C24H20Mn3N10O10 in P-1
functional: r2SCAN+rVV10
saturation magnetization: 0.086 T

Y4Sn2Ge in C2/m
functional: HSE06
calculated bandgap: 0.00 eV

Sc6Pd5Ag in Immm
functional: r²SCAN
shear modulus: 37.1 GPa
modulus of elasticity: 101 GPa
Poisson coefficient: 0.35
density: 6.92 g/cm3
bulk modulus B: 116 GPa
universal elastic anisotropy index: 0.16

Ta3Au in P4/mmm
functional: r²SCAN
density of states at the Fermi level with spin-orbit coupling: 0.83 per eV per atom